Computed values

r2SCAN+rVV10 run on (101) surface of low cristobalite (SiO2) carrying 2.4 Me3SiO and 2.4 OH groups per nm², loss peak (mostly the antisymmetric C-H stretch of CH3 bonded to Si) in the infrared difference spectrum (after less before, reacting groups only, field normal to the surface, 20 cm-1 line width) of the step O-H* + SiMe3(NMe2) → O-SiMe3* + HNMe2, 1.6 nm² cell (remark: such values missed their lab check in r2SCAN+rVV10; one of several forms of this termination; the product may have lower forms) finished: vibrational frequency in the harmonic approximation = 3070 cm⁻¹
PBEsol on HSE06 geometries run on wurtzite GaN (space group P63mc), B on Ga's site next to interstitial F, charge 0, spin 1/2, about Cs symmetry, nucleus: N with 4 Ga at 1.90 to 1.96 Å, 2.63 Å from the atom with the most spin, mean of 2 alike finished: isotropic hyperfine parameter A_iso of ¹⁴N = 6.98 MHz, ¹⁴N anisotropic hyperfine constant b (A∥ = a + 2b) = 2.22 MHz, ¹⁴N nuclear quadrupole coupling constant = -0.65 MHz, local spin population from Voronoi analysis = 0.040 electrons
r2SCAN with a full core hole run on a-InGaZnO (In:Ga:Zn = 3:2:1), O atom (of a hydroxyl; neighbours Zn at 2.08 Å (which has 4 O), In at 2.15 Å (6 O), In at 2.32 Å (6 O); H at 0.999 Å; 1.0 Å from the defect) at interstitial H (charge +1; as a hydroxyl; nearest metals In at 2.5 Å, Zn at 2.5 Å, Zn at 2.8 Å, In at 2.9 Å and In at 3.0 Å) (remark: such values missed their lab check; a learned potential made the glass) finished: O K-edge XAS onset shift vs. the same atom in the defect-free structure = 1.66 eV, O K-edge NEXAFS centroid shift referenced to the same atom without the defect = 1.01 eV
RPBE ΔSCF on r2SCAN+rVV10 geometries run on bare W(110), surface W atom (bonded to 10 W, and to 2 C and Ru of the adsorbate; 0.1 Å above the adsorbate-free surface's top heavy atom) beside intact adsorbed RuCp2, coverage 0.88 per nm² (remark: its lab check passed, but had no case like this; partly dissociated, with a bond stretched by over 18%) finished: binding energy offset of the tungsten 4f7/2 photoemission peak from the substrate's own peak = -0.01 eV